{"compound": "full-Heusler TiCo2Ge", "method": "DFT (r2SCAN)", "remark": "metallic, and in good metals electrons carry most of the heat", "carrier thermal conductivity LσT at 300 K calculated with PBEsol [W m-1 K-1]": 17, "B/G": 2.01, "speed of longitudinal sound waves [km/s]": 6.40, "transverse sound velocity [km/s]": 3.50, "average elastic wave velocity v_m [km/s]": 3.90, "characteristic Debye temperature Θ [K]": 505, "minimum lattice thermal conductivity κ_min [W m-1 K-1]": 1.4}
{"compound": "Y2Pt4CuSi3", "space_group": "P-4m2", "method": "DFT (r2SCAN)", "spectral width of the indefinite-permittivity range [eV]": 0.00, "mean imaginary part of the interband dielectric function from 800 to 2500 nm": 33}
{"compound": "monoclinic CrScCa2O6", "space_group": "P21/c, no. 14", "method": "r2SCAN+U", "300 K effective density of valence-band states N_V [cm^-3]": 9.5e+19, "splitting between the top valence band and the next same-spin band [eV]": 0.19, "energy separation between the spin-up and spin-down valence-band maxima [eV]": 0.68}
{"compound": "K2MgPu2Se6", "space_group": "C2/m", "method": "r2SCAN+rVV10", "DOS-weighted average of E − E_VBM over occupied Se 4p states [eV]": -1.69}
{"compound": "triclinic CaFe4P4O16", "space_group": "P1, no. 1", "method": "r2SCAN+U", "mean atomic volume [Å3/atom]": 15.3}
{"compound": "BaAgCu2F8", "space_group": "I-4", "method": "r2SCAN+U", "mean atomic volume [Å3/atom]": 13.4}
{"compound": "triclinic ZnAu2(CN)8·8H2O", "space_group": "P-1, no. 2", "method": "r2SCAN+rVV10", "conduction-band effective mass [m_0]": 3.10}
{"compound": "trigonal Ca3Pd9B2Bi", "space_group": "P-3m1, no. 164", "method": "DFT (r2SCAN)", "calculated energy band gap [eV]": 0.00}